{"formula": "rubidium lithium chromium bromide (Rb2LiCrBr6)", "sg": "P-3m1", "xc": "DFT-PBEsol", "average volume per atom [A^3/atom]": 29}
{"formula": "SrMgNiGa", "sg": "R3m", "xc": "SevenNet-l3i5 (machine-learned potential)", "average volume per atom [A^3/atom]": 23}